Simulation summary

Compound; Symmetry; Case; Functional; Remark; Work function [eV]
Ni2CuAl; #47; (110) face, 10.3 Å thick film; DFT (r2SCAN); -; 4.9
MgScHf; -; thin (100)-oriented layer, approx. thickness 8 Å, Zn instead of the outermost Mg; HSE12+SOC; -; 3.5
TaTi2O6; #136; (001) face, 13.4 Å thick film; r2SCAN+D3(BJ)-ATM; -; 3.2
SrMg2InGe; #107; (100) face, 4.5 Å thick film; hybrid DFT (HSE06); -; 3.1
In4GaAs2Sb3; #119; (100) face, 6.7 Å thick film; DFT (PBEsol); doubtful; 4.5
ScHfCu; -; thin (100)-oriented layer, ~8 Å thick; DFT (r2SCAN); -; 3.5
YScN2; #141; (001) face, 11.6 Å thick film; DFT-LDA; -; 3.6
Mg5Ga4Al4; I4/m; (100) surface, 7.7 Å film; DFT (r2SCAN); -; 3.8
Zr3Ti2N5; #71; (010) face, 6.7 Å thick film; r2SCAN+D3(BJ)+SOC; -; 2.3
ScHfIr2; -; thin (100)-oriented layer, ~9 Å thick ({110} of the parent cubic lattice); DFT-LDA; -; 4.5
ZrCu3; #194; (0001) face, 8.4 Å thick film; HISS; -; 4.1
Y3PdAl5; #189; (10-10) face, 6.0 Å thick film; DFT (PBEsol); -; 3.3